post-perovskite MgGeO3, neutral O vacancy (V_O) by r2SCAN with the RPA's correction => V_O formation energy (RPA-corrected) 5.05 eV